Calculated properties

HSE06 hybrid DFT gives the (110) surface plane of Ca-Ni-In compound CaNiIn4 (Cmcm) (film thickness 12.7 Å) an E_vac − EF of 3.74 eV. r2SCAN+rVV10 gives the (110) surface of TiNi2Al (Fm-3m) (4.1 Å film) an electronic DOS in a window of about ±0.2 eV centered on the Fermi energy of 1.019 states/eV per atom. r2SCAN50 predicts that ordered LiTa0.5Nb0.5O3 (Pmm2) has a computed widest gap in the density of states around EF of 6.769 eV and a computed energy gap between occupied and unoccupied states of 6.769 eV. HSE12s+SOC gives the (001) surface of SrGeN2 (P21/c) (5.2 Å film) an ionization potential (IP) of 3.90 eV. N12 predicts that the (100) surface of InGa4As4Sb (Imm2) (6.2 Å film) has a computed minimum direct band gap of 0.480 eV. HSE06 hybrid DFT gives ordered Cd0.2Hg0.8S0.4Se0.6 (100) (Imm2) (film thickness 4.3 Å) a computed band gap Eg of 2.03 eV. r2SCAN meta-GGA gives the (001) surface plane of yttrium tantalum carbide (Y2Ta2C3) (C2/m) (film thickness 16.3 Å) a surface formation energy of 1.90 J m⁻². HSE06 hybrid DFT gives V_Mg (q = 0) in Mg-Zr compound Mg3Zr4 (P63/m) (28-atom supercell) an electronic DOS in a window of about ±0.4 eV centered on the Fermi energy of 0.702 states/eV per atom. DFT-LDA predicts that Mo_Ti in Ti-Ir-Pd-In compound Ti3IrPdIn3 (P-6) (1 out of 9) (remark: doubtful: it includes the strain energy of another functional's geometry) has a substitutional energy of 1.52 eV. optB88-vdW gives the Ti-Nb-Rh compound Ti2NbRh3 (P4/mmm) an electronic DOS in a window of about ±0.2 eV centered on the Fermi energy of 0.978 states/eV per atom. SCAN+rVV10 gives V_O (q = 0) (site 3 of 6) in Na4NiTeO6 (P-1) (48-atom supercell, referenced to the pure elements) (remark: doubtful: it includes the strain energy of another functional's geometry) a formation enthalpy of 3.48 eV. r2SCAN meta-GGA gives Cu_Ag in silver manganese titanium sulfide (AgMnTiS4) (Imma) (1 out of 4) (remark: doubtful: it includes the strain energy of another functional's geometry) a substitutional energy of -0.44 eV. r2SCAN+SOC gives Zn substituting for Pt (site 1 of 5) in Pt7Ag5 (Pmm2) (1 in 21) (remark: doubtful: it includes the strain energy of another functional's geometry) a substitutional energy of -0.82 eV. DFT (PBEsol) predicts that ordered Hf0.5Ti0.5Al1.875Ga0.125 (Cm) (well-separated dopants) has an electronic DOS in a window of about ±0.4 eV centered on the Fermi energy of 0.430 states/eV per atom and an E(pair) − E(isolated defects) of -0.011 eV. DFT (PBEsol) predicts that the (001) surface of MgV5Ru6 (Immm) (12.6 Å film) has a surface formation energy of 2.95 J m⁻². SevenNet-0 (machine-learned potential) predicts that the (11-20) surface plane of titanium indium nitride (Ti2In2N) (R-3m) (film thickness 10.9 Å) has a surface formation energy of 1.05 J m⁻².